Formula & Space group & System & Functional & Remark & Result \\
\hline
PF3* → PF2* + F* on the Si-terminated Mo3Si(110) surface & - & - & harmonic transition-state theory on r2SCAN+rVV10//rev-vdW-DF2 & the same calculation in rev-vdW-DF2 missed its lab check on barriers & log₁₀ of the forward rate constant k_f (s⁻¹) at 200 °C 2.5; log₁₀ of the forward rate constant k_f (s⁻¹) at 300 °C 4.3; log₁₀ of the forward rate constant k_f (s⁻¹) at 400 °C 5.5; log10 of the reverse rate coefficient in s⁻¹ per surface site at 300 °C, for unit coverages of the reacting species 4.0; log₁₀ of the surface reaction probability per collision from the gas phase at 300 °C 0.0 \\
polar orthorhombic Hf0.5Zr0.5O2 with both Sn substitution (6.25% of cation sites) and uncompensated O-site vacancies (1.56% of O sites) & - & at zero stress, single quasirandom Hf15Zr15Sn2O63 supercell without domain walls, tensor axes: 1 long axis, 3 along P (P = 0 in fluorite) & r2SCAN+rVV10 & - & frozen-ion piezoelectric stress coefficient e33 0.64 C/m²; e33, ionic part -2.15 C/m²; clamped-ion C33 428 GPa \\
Ir(111), with a quarter layer of O in fcc hollows (2×2) & - & surface Ir atom (bonded to 9 Ir, and to N of the adsorbate; 1.0 Å below the adsorbate-free surface's top heavy atom; one of 2 alike) beside intact adsorbed Sn(NMe2)4, coverage 0.98 per nm² & r2SCAN on r2SCAN+rVV10 geometries & partly dissociated, with a bond stretched by over 18% & atoms-in-molecules (AIM) charge on Ir in the ground state 0.16 e; net Bader charge of the core-ionized iridium atom, core-hole charge included -0.01 e \\
the gas-phase reaction SiCl2(CH3)2 → SiCl(CH2)(CH3) + HCl & - & - & optB88-vdW//PBE0-D3(BJ) & not checked against measurements & 298 K enthalpy of reaction 314.6 kJ/mol \\
amorphous InGaZnO_x (In/Ga/Zn molar ratio 1/1/4) & - & O atom (neighbours Ga at 1.79 Å (which has 4 O), Zn at 1.93 Å (4 O), Zn at 1.94 Å (4 O); 3.59 Å from the defect) at an O vacancy (charge +2; the missing O was bonded to 1 In, 1 Ga and 2 Zn; nearest metals Ga at 2.0 Å, Zn at 2.1 Å, Zn at 2.6 Å, In at 2.7 Å and Zn at 3.2 Å) & r2SCAN & not checked against measurements; a learned potential made the glass; includes a lasting rearrangement of the glass; without the cell's charged background, about 0.2 eV higher per unit of positive charge; with the core hole its sign may differ & initial-state chemical shift of the O 1s binding energy from its mean in the defect-free film -0.19 eV; defect-induced initial-state shift in the O 1s binding energy of the same atom -1.16 eV \\
P segregant at the Σ3 (111)[1-10] STGB in bcc W & - & 1 solute atom per 0.70 nm² & PBEsol & only its sign in r2SCAN was checked against measurements & effect of solute on work of separation, per solute atom, Rice-Wang (positive = cohesion-enhancing, negative = embrittling), ground-state solute site on either fracture surface -0.71 eV \\
the gas-phase dissociation SnMe3(Me-amd) → SnMe2(Me-amd) + CH3 & - & Me-amd: N,N'-dimethylacetamidinato & PBE0-D3(BJ)//ωB97X-D3(BJ) & not checked against measurements & bond cleavage energy at 0 K 2.78 eV \\
4H-SiC & P63mc & Ge on Si's site next to interstitial H, 4H polytype, charge +1, on the Si site with 4 C at 1.89 to 1.90 Å, atom: Ge with 4 C at 1.94 to 2.04 Å, part of the defect & PBEsol ΔSCF on r2SCAN geometries & such values missed their lab check & Ge 2p binding energy minus that of germanium substituting for silicon in charge state 0 0.88 eV \\
amorphous ternary oxide containing gallium and zinc in a mole ratio of 1 to 1 & - & O vacancy (charge +1; the missing O was bonded to 1 Ga and 3 Zn; nearest metals Zn at 1.6 Å, Zn at 1.7 Å, Zn at 2.4 Å, Ga at 3.1 Å and Ga at 3.3 Å) & HSE06 on r2SCAN geometries & not checked against measurements; a learned potential made the glass; this form is never the stable one in HSE06 & root-mean-square width of the entire electron spin resonance spectrum arising from indium, gallium and hydrogen hyperfine interactions 2.1 mT; overall ESR hyperfine broadening from In, Ga and H nuclei (standard deviation σ, single dominant nucleus excluded) 1.5 mT; participation ratio P of the spin distribution (~160-atom cell, whole cell = 1) 0.042 \\
α-alumina & R-3c, no. 167 & O_i, C2 geometry, q = 0 & HSE06 at r2SCAN's lattice & - & d(O–O) at the defect 1.431 Å \\
vapor-phase conversion of BBr3 and CH3 into BBr2 and CH3Br by an abstraction mechanism & - & - & PW6B95-D3(BJ)//ωB97X-D3(BJ) & - & H(products) − H(reactants) at 298 K 115.0 kJ/mol \\
AlHCl2* dissociation to AlHCl* + Cl* at the (110) surface of molybdenum & - & - & harmonic transition-state theory on r2SCAN+rVV10//rev-vdW-DF2 & the same calculation in rev-vdW-DF2 missed its lab check on barriers; no saddle was found on the path & log₁₀ of the forward rate constant k_f (s⁻¹) at 200 °C 13.0; log₁₀ of the forward rate constant k_f (s⁻¹) at 300 °C 13.1; log₁₀ of the forward rate constant k_f (s⁻¹) at 400 °C 13.1; log10 of the reverse rate coefficient in s⁻¹ per surface site at 300 °C, for unit coverages of the reacting species 6.6; log₁₀ of the surface reaction probability per collision from the gas phase at 300 °C 0.0 \\
wurtzite-structure GaN with 6.25% cation-site occupancy by germanium and 2.08% charge-compensating metal-site vacancies & - & unstressed, disorder represented by a single Ga44Ge3N48 quasirandom cell & LDA & the same calculation in r2SCAN+rVV10 missed its lab check & basal-plane high-frequency permittivity ε_∞,11, 3 ∥ c 5.70; ion-clamped dielectric constant parallel to c 5.85 \\
amorphous InGaZnO_x (In/Ga/Zn molar ratio 2/1/1) & - & O atom (bonded to 2 In and 1 Zn at 1.88 to 2.07 Å), defect-free quenched configuration #5 & r2SCAN & such values missed their lab check; a learned potential made the glass & ¹⁷O C_Q 4.69 MHz; asymmetry parameter of the nuclear quadrupole interaction 0.34 \\
Si30C10O55H30 model of organosilicate glass (SiCOH) with a methyl-to-silicon ratio of 1:3 & - & reaction Si-O + H2 → Si-H + H-O of one molecule with one Si-O bond, for one 1.62 Å Si–O bond chosen for its low-energy transition state, attacked Si coordinated by 4 O, leaving O by 2 Si, Si–O–Si angle 122° & r2SCAN on r2SCAN+rVV10 geometries & not checked against measurements; the glass is a bond-switching model & initial-state energy (molecule next to the bond) referenced to the free gas and the bare glass -0.03 eV \\
wurtzite aluminum nitride & P63mc, no. 186 & Na_i, direction-averaged, q = +1, n_def = 1e20 cm⁻³, carrier-phonon scattering not included & PBEsol (partly with r2SCAN force constants) + T-matrix and Boltzmann transport & the same calculation in r2SCAN missed its lab check on dopants that give free carriers; the defect's scattering is probably a little low & loss of lattice thermal conductivity (LTC) at 300 K 39 %; additional thermal resistivity at 300 K 2.0 m K/kW \\
OH adlayer on the Al-terminated Al3Ti(110) surface & - & simulation cell of 1.4 nm² in the surface plane & r2SCAN+rVV10//rev-vdW-DF2 & not checked against measurements; the surface itself rearranges & mean formation energy per adsorbate at 10.7 per nm², against H2O(g) and H2(g) -1.52 eV; mean formation energy per adsorbate at 12.9 per nm², against H2O(g) and H2(g) -1.54 eV; mean formation energy per adsorbate at 15.0 per nm², against H2O(g) and H2(g) -1.48 eV \\
InGaZnO4 (amorphous, quench rate = 270 K/ps) & - & O atom (bonded to 1 In, 1 Ga and 1 Zn at 1.79 to 2.13 Å), defect-free quenched configuration #3 & HSE06 on r2SCAN geometries & such values missed their lab check; a learned potential made the glass & ¹⁷O C_Q 5.21 MHz \\
the reaction dmap* + HI* → Hdmap* + I* on Ni(111) & - & Hdmap: 1-dimethylamino-2-propanol, dmap: 1-dimethylamino-2-propoxide & optB88-vdW//rev-vdW-DF2 & not checked against measurements & energy change of the surface reaction, each species adsorbed on its own -1.15 eV \\
methyl-terminated amorphous SiO2 with residual OH (2.8 Si-CH3 and 1.4 OH per nm²), a model of SiOCH & - & reaction O-H* + Ru(EtCp)2 → O-Ru(EtCp)* + EtCpH (Ru(EtCp)2 = bis(ethylcyclopentadienyl)ruthenium) at a full inhibitor layer of HCOOH (bound by HCOOH + OH* → CHO2* + H2O; 1.4 per nm²), less one molecule per cell,, at a gas pressure of 10 Pa, in a 1.45 nm² simulation cell & transition-state theory on r2SCAN+rVV10 & not checked against measurements; one patch of a glass that a learned potential made; the slab may have a lower form; with estimated vibrations & Arrhenius activation energy for reaction from the adsorbed state (250 °C) 2.37 eV; log10 of the forward prefactor in s⁻¹ at 250 °C, with the adsorbed state as the initial state 13.2; log10 of the surface reaction rate constant relative to the adsorbed state, k in s⁻¹, T = 250 °C -9.6; base-10 logarithm of the reverse rate coefficient in s⁻¹ at 250 °C 7.7; E_a,des of the gaseous product at 250 °C (Arrhenius) 1.33 eV; log10 of the attempt frequency for desorption of the volatile product in s⁻¹ at 250 °C 19.2 \\
inward diffusion of H at the Rh(111) surface & - & the most weakly bound atom of an adsorbed layer of 14.2 H atoms/nm² (8 per cell), with the others left on the surface, from its most stable site on the surface to that up to 2.15 Å deep & BEEF-vdW on rescaled rev-vdW-DF2 geometries & not checked against measurements & energy barrier for the entire pathway, neglecting zero-point vibrational energy 0.75 eV \\
TiN/Cu(100) interface with fcc Cu and a thin melt-quenched TiN layer & - & layer with 45 atoms nm⁻², mean of 2 structures, cell cross-section 102 Å² & LAK + Boltzmann transport & the same calculation in r2SCAN missed its lab check; a learned potential made the layer; so thin a layer can crystallize, which makes the result depend on the cell & surface diffuseness 1 − p (0 = fully specular) 0.980; slope of film resistivity versus inverse thickness per surface, thick-film limit 11.18 μΩ cm nm \\
gaseous Ir(allyl)(CO)3 & - & name: (allyl)tricarbonyliridium & binary-encounter-Bethe (BEB) theory on Hartree-Fock orbitals with an ωB97M-V threshold & not checked against measurements; Hartree-Fock's electronic state may differ from DFT's & total EI cross section (70 eV) 19.7 Å²; total EI cross section (100 eV) 19.8 Å²; total EI cross section (200 eV) 16.4 Å²; total EI cross section (500 eV) 10.0 Å²; total EI cross section (1000 eV) 6.17 Å² \\
GaAl7N8 & Cm & Ge on Al's site, an ordered alloy, on the 4b site with 4 N neighbours at a mean 1.89 Å & DD-RSH-CAM & this method missed its lab check & ε(−1/+1) − E_v 5.35 eV; E_c − ε(−1/+1) 0.63 eV \\